## BiNSe2Th (space group P4/nmm)
r²SCAN+rVV10 results
me*: 0.19 mₑ

## GeSnTb (space group Cmcm)
r2SCAN results
L*: 76
CIELAB a* (+ red, − green): 2
b* coordinate in CIELAB colour space: 3
metric chroma C*ab: 4

## BaSr4U3O14 (space group Cmce)
r2SCAN results
U–O nearest-neighbor distance: 1.94 Å
Sr–O nearest-neighbor distance: 2.46 Å
Ba–O nearest-neighbor distance: 2.81 Å

## BiLaRh2 (space group Pnma)
r2SCAN results
hyperbolic window width: 0.00 eV
mean imaginary dielectric constant ε₂ due to interband transitions at wavelengths of 800 to 2500 nm: 45

## CuMgP (space group P63mc)
r2SCAN results
B0: 96 GPa

## C8H16Cl5NbO2 (space group P-1)
r²SCAN+rVV10 results
EFG Vzz (Nb): -13.3 ×10²¹ V/m²
EFG asymmetry (Nb): 0.09
unsigned quadrupole coupling constant (QCC) of Nb: 103 MHz
highest pure quadrupole resonance frequency of niobium: 17.1 MHz

## CaSi7N10 (space group Pc)
r2SCAN results
electron effective mass for density of states calculations: 0.57 mₑ
effective density of states at the conduction band edge at room temperature: 1.1e+19 per cm³
energy of the next conduction band above the lowest one: 0.54 eV
hole effective mass mp*: 3.5 mₑ
m*_DOS,h: 5.5 mₑ
hole effective density of states (Nv) at room temperature: 3.3e+20 per cm³

## silver trifluoride (AgF3) (space group Pnma)
r²SCAN shifted to the HSE06 gap results
n∞: 3.09
clamped-ion dielectric permittivity ε(∞): 9.52
real refractive index (589 nm): 4.92
Δn(λ → ∞): 0.074
optical birefringence at 589 nm: 0.156
threshold energy for direct absorption of 1 per micrometer: 2.35 eV

## I6K2MnSn (space group R-3)
HSE06 results
computed energy gap: 2.60 eV

## LaCo2In9 (space group P6/mmm)
r2SCAN results
EFG Vzz (La): -3.94 ×10²¹ V/m²
EFG asymmetry (La): 0.00
unsigned quadrupole coupling constant (QCC) of La: 19.6 MHz
highest pure quadrupole resonance frequency of lanthanum: 4.21 MHz
EFG Vzz (Co): -0.98 ×10²¹ V/m²
EFG asymmetry (Co): 0.00

## CaMnN2 (space group Pnma)
r2SCAN results
B0: 94 GPa

## EuGe2Zn2 (space group I4/mmm)
r2SCAN results
average QTAIM atomic volume of Eu: 20.4 Å^3
average QTAIM atomic volume of Zn: 15.8 Å^3
average QTAIM atomic volume of Ge: 22.9 Å^3

## Co2Hf3 (space group Immm)
r2SCAN results
absorption cross section per unit volume of a small sphere in water from 400 to 700 nm: 13 μm²/μm³
absorption cross section per unit volume of a small sphere in water from 700 to 1350 nm: 4.4 μm²/μm³

## CaPtSi (space group P213)
r2SCAN results
ε2^inter(3 eV): 10
ε2^inter(5 eV): 5.4

## Cd2CP2O6Cl2·5H2O (space group P-1)
HSE06 results
computed minimum direct band gap: 5.81 eV
computed band gap with SOC: 5.64 eV

## O7Si2Tl6 (space group P-3)
r2SCAN results
average volume per atom: 21.7 Å^3/atom